Computed values

Q: What does HSE06 + one-dimensional multiphonon theory give for Os on the In site in bixbyite diindium trioxide (In sublattice position coordinated by 6 O atoms, mean separation 2.18 Å, total spin magnetization 3 μB (charge state +2), 2 μB (charge state +1)) (remark: depends on where the coupling is taken; such values missed their lab check badly, and real capture can be far faster)?
A: The direct multiphonon capture cross-section at 450 K (electron capture at charge +2) is 5.9e-14 cm².